crystal; space group; system; functional; remark; A_iso(⁵⁹Co) [MHz]; ⁵⁹Co anisotropic HFCC T (A∥ = a_iso + 2T) [MHz]
tetragonal strontium titanate; I4/mcm; cobalt at the titanium position (Co_Ti), charge 0, spin 1/2, about C1 symmetry, nucleus: Co with 6 O at 1.82 to 1.95 Å, part of the defect and with the most spin; HSE06; "transition-metal guests' couplings missed their lab check; some of the distortion may be the host's own; the orbital term is left out, and may be large"; -113; -181